Calculated properties

Formula  Symmetry  Theory  Direct absorption at 589 nm [per μm]
K2CrHf2S6  C2/m  r²SCAN shifted to the HSE06 gap  11